Simulation summary

MgCdGe<sub>2</sub>As<sub>4</sub> (space group I-4, no. 82), at 2 GPa by DD-r²SCANH → calculated minimum direct band gap 1.301 eV
ZnMg<sub>3</sub>SeTe<sub>2</sub>S (space group Pm, no. 6) by r2SCAN meta-GGA → density 3.786 g cm⁻³, average distance from each atom to its closest neighbor 2.524 Å, cell length a 5.969 Å, b 4.272 Å, c lattice constant 8.677 Å, conventional unit-cell parameter β 90.29 degrees
CaAg<sub>2</sub>In (space group Fm-3m, no. 225), at 4.5 GPa by DFT-LDA → volume per atom 18.9 Å^3/atom
Ta<sub>2</sub>TiSi<sub>2</sub>C<sub>5</sub> (space group P3m1, no. 156), -4.5% biaxial strain in the (11-20) plane, other dimensions held by rMS-RPBEl → electronic density of states near the Fermi level (within about 0.2 eV) 0.284 states/eV per atom
YPt5Te (space group P4/mmm) by HISS → electronic density of states near the Fermi level (within about 0.2 eV) 0.321 states/eV per atom
barium yttrium oxide (space group Fd-3m, no. 227) by r2SCAN meta-GGA → cell length a 9.956 Å, density 5.103 g cm⁻³, average distance from each atom to its closest neighbor 2.332 Å
AlSiCN (space group P3m1, no. 156) by PBEsol on HSE06 bands+SOC → spherically averaged electron mobility μ<sub>n</sub> (300 K) 404.6 cm2/V·s, μ<sub>n</sub> (⊥ c, T = 300 K) 370.2 cm2/V·s, electron mobility parallel to c at 300 K 473.3 cm2/V·s, longitudinal electron mobility (parallel to stress, 300 K) 370.2 cm2/V·s, mean electron mobility transverse to the applied stress at 300 K 421.8 cm2/V·s, μ<sub>h</sub> (300 K, directional average) 80.97 cm2/V·s
Pb<sub>3</sub>SnS<sub>4</sub> (space group C2/m, no. 12), -0.75% biaxial strain in the (001) plane by HSE06 hybrid DFT (remark: doubtful) → calculated bandgap 0.46 eV
Rb<sub>2</sub>Ga<sub>2</sub>SiGe (space group P-6m2, no. 187), +3% biaxial strain in the (0001) plane by DFT (PBEsol) → lowest q = 0 optical phonon frequency ν<sub>opt</sub> (minus sign if imaginary) 41.94 1/cm
Pt<sub>3</sub>TeS<sub>4</sub>Se (space group R3, no. 146) by r²SCAN+D3(BJ) → E<sub>f</sub> -0.47 eV per atom
half-Heusler HfRhBi by r2SCAN meta-GGA → harmonic mean of the directional hole effective masses 0.225 mₑ
molybdenum trisulphide (space group Imma, no. 74), +2% biaxial strain in the (001) plane by GFN1-xTB (tight binding) → volume per atom 19.7 Å^3/atom
Mg5ZnS2Te4 (space group Cm) by r2SCAN meta-GGA → conduction-band effective mass 0.23 mₑ
LaScCo<sub>4</sub>Ni<sub>2</sub>C<sub>2</sub> (space group I4/mmm, no. 139) by r²SCAN+rVV10 (remark: doubtful: the cell and its end members may not have kept one structure) → ΔE<sub>mix</sub> vs. P4/mmm ScCo<sub>2</sub>NiC and P4/mmm LaCo<sub>2</sub>NiC 27.31 meV/atom
YScIn<sub>2</sub>N<sub>4</sub> (space group I4/mmm, no. 139) by rSCAN → conduction-band effective mass 0.09 mₑ
PN<sub>2</sub>F<sub>5</sub> (space group P1, no. 1), at 3 GPa by HSE06+D3(BJ) → volume per atom 13.3 Å^3/atom
K<sub>2</sub>SrI<sub>4</sub> (space group C2/m, no. 12) by DFT (PBEsol) (remark: doubtful) → harmonic mean of the directional hole effective masses 1.498 mₑ
H<sub>2</sub>AsPZrO<sub>6</sub> (space group P3, no. 143) by r²SCAN+D3(BJ) → E<sub>f</sub> -2.00 eV per atom
Cu2AlBSe4 (space group I-4), +1.5% uniaxial strain along [001] by GW (G0W0@r²SCAN) → calculated minimum direct band gap 2.241 eV
LaAuSe<sub>2</sub> (space group C2/m, no. 12), -3% biaxial strain in the (001) plane, other dimensions held by DFT (PBEsol) (remark: without LO-TO splitting) → highest-frequency Γ mode without LO–TO splitting 251 1/cm
Sc5C3N (space group P63mc), +3% shear strain between [0001] and [1-100] by r2SCAN meta-GGA → lowest q = 0 optical phonon frequency ν<sub>opt</sub> (minus sign if imaginary) 42.29 1/cm
Al<sub>4</sub>SbBi<sub>3</sub> (space group P-43m, no. 215) by DFT-LDA (remark: doubtful: the gap is so narrow that the bands may be inverted) → harmonic mean of the directional hole effective masses 0.046 mₑ
MnAl<sub>5</sub> (space group P-62m, no. 189), +1% biaxial strain in the (0001) plane by vdW-DF3-opt1 → lowest q = 0 optical phonon frequency ν<sub>opt</sub> (minus sign if imaginary) 162.8 1/cm
CrFe<sub>2</sub>Pd<sub>2</sub> (space group I4/mmm, no. 139), at 1.5 GPa by PET-OMat-S (machine-learned potential) (remark: without LO-TO splitting) → highest-frequency Γ mode without LO–TO splitting 252 1/cm
W2TiSiC4 (space group P3m1), +1% biaxial strain in the (0001) plane by DFT (PBEsol) → volume per atom 12.2 Å^3/atom
Pd<sub>2</sub>CuIn (space group P4/mmm, no. 123) by r2SCAN meta-GGA → θ<sub>D</sub> from the mean sound velocity 316.9 K
In<sub>2</sub>SnBi<sub>2</sub> (space group C2/m, no. 12) by PET-OMat-S (machine-learned potential) → lowest q = 0 optical phonon frequency ν<sub>opt</sub> (minus sign if imaginary) 18.26 1/cm
HfAgCu (space group I4mm, no. 107) by SevenNet-l3i5 (machine-learned potential) → lowest q = 0 optical phonon frequency ν<sub>opt</sub> (minus sign if imaginary) 121.6 1/cm
HfSi2 (space group P6222) by DFT (PBEsol) → E<sub>f</sub> -0.60 eV per atom
Rb<sub>3</sub>AuBr<sub>2</sub> (space group Immm, no. 71), on the lattice of Rb3AuI2 by DD-r²SCANH → calculated bandgap 5.13 eV
CaPtAl (space group P4/nmm, no. 129) by HSE06 hybrid DFT → calculated bandgap 0.00 eV
Nb<sub>2</sub>PtNi (space group P4/mmm, no. 123) by DFT (PBEsol) → E<sub>f</sub> -0.43 eV per atom